Simulation summary

| crystal | method | remark | log10 of the doping limit per cm³ |
|---|---|---|---|
| Ge, doped with 10^18.5 cm⁻³ Ga, grown at 700 °C | VASP (PBEsol) | in holes, at the solubility limit | 20.83 |
| SnS with Na impurities at 10^19.63 cm⁻³, grown at 450 °C under conditions corresponding to 1 on a scale from anion-poor (0) to anion-rich (1) | Our DFT code (r2SCAN) | in holes, at the solubility limit | 20.40 |